Computed values

Crystal & Space group & Case & Method & Energy relative to the C2/m order with 38% unlike pairs [meV/atom] \\
\hline
Hf2Zr5N7 & C2/m & C2/m order with 48% unlike pairs & PET-OMat-S (machine-learned potential) & 0.920 \\